First-principles data

hexagonal strontium nickel oxide (SrNiO3) (P6_3mc) was studied in r²SCAN, where its lowest Γ-point phonon frequency excluding acoustic modes (imaginary reported as negative) equals 73.25 1/cm.
FrRb2Ag3P2 (R-3m) was studied in r²SCAN, where its unit-cell edge length a equals 6.208 Å, its c-axis length equals 21.46 Å, its density equals 5.422 g/cm3 and its average nearest-neighbor distance ⟨dNN⟩ equals 2.898 Å.